formula & symmetry & case & theory & result \\
\hline
ZrHf4N5 & I4/mmm, #139 & Sn_Hf (site 2 of 2), x_Sn = 12.5% & DFT-PBEsol & unit-cell edge length a 3.200 Å; cell parameter along the c axis 22.79 Å; average of the 6 shortest interatomic distances from the doping site 2.289 Å; volumetric strain based on volume per atom 2.224 % \\
Janus SnSSe & - & Br_Se, +0.75% biaxial strain in the (0001) plane, 1/9 doping & PBE+D3(BJ) & unit-cell edge length a 3.782 Å; cell parameter along the c axis 5.967 Å; average of the 3 shortest interatomic distances from the doping site 2.905 Å; volumetric strain based on volume per atom 2.091 % \\